Formula; Space group; Functional; Average As-site bond length (5 nearest neighbors) [Å]
ordered In0.5Al0.5As0.5Sb0.5; P21/m; PBEsol; 2.597